DFT results

GW (G0W0 from r²SCAN) predicts that InHI [Immm] has a calculated smallest direct gap of 2.804 eV.
HSE predicts that LiSrSb [P63/mmc] has a calculated smallest direct gap of 1.805 eV and a median energy of the optical transitions of 3.770 eV.
DD-RSH-CAM gives Cu2SnBr6 [R-3] (at 4 GPa) a calculated smallest direct gap of 2.757 eV.
HSE gives normal spinel Mg2TiO4 [Fd-3m] a calculated smallest direct gap of 6.381 eV.
B3PW91 predicts that SrCO3 [Imm2] has a calculated smallest direct gap of 7.016 eV.
HSE12s gives Cd3AsClI2 [Pm] a calculated smallest direct gap of 1.604 eV, a hole mass (harmonic mean over directions) of 0.329 m_e, a shear modulus (Hill average) of 7.62 GPa, a Young's modulus (Hill average) of 20.36 GPa, a Poisson's ratio (Hill average) of 0.336 and a longitudinal speed of sound in a polycrystal of 2.588 km/s.
HSE12 gives wurtzite InSb [P63mc] (+3% shear strain between [0001] and [1-100]) a calculated smallest direct gap of 0.577 eV, an energy relative to the unstrained cell of 2.245 meV/atom and a shear stress of 0.694 GPa. Measurements on unstrained InSb (zincblende, F-43m) find a band gap of 0.17 eV (300 K).
GGA-PBEsol predicts that LiNaRb2Te2 [P-4m2] has a calculated smallest direct gap of 2.145 eV.
r²SCAN0 predicts that Be2CdHgSe4 [I-4] has a calculated smallest direct gap of 3.173 eV.
DD-PBE0 predicts that zinc-blende CdS [F-43m] (-1% biaxial strain in the (110) plane) has a calculated smallest direct gap of 2.098 eV. In the lab, unstrained CdS (cubic, F-43m) shows a band gap of 2.41 eV.
HSE06+D3(BJ) gives PtTiS2Se2 [P3m1] (-3% uniaxial strain along [1-100]) (remark: doubtful) a calculated smallest direct gap of 0.483 eV.
HSE gives Sc3In3GaN7 [R3m] a calculated smallest direct gap of 2.540 eV and a hole mass (harmonic mean over directions) of 0.473 m_e.
r²SCAN gives GeSb2Se4 [R-3m] (at 1 GPa) a calculated smallest direct gap of 0.179 eV.
HSE06+D3(BJ) gives AlBi3Se6 [R3m] a calculated smallest direct gap of 0.838 eV and a hole mass (harmonic mean over directions) of 0.224 m_e.
DD-RSH-CAM gives AlNaGeO4 [I-4] a calculated smallest direct gap of 9.075 eV.
HSE gives ordered Si0.1Ge0.9 [I-4m2] a calculated smallest direct gap of 0.985 eV.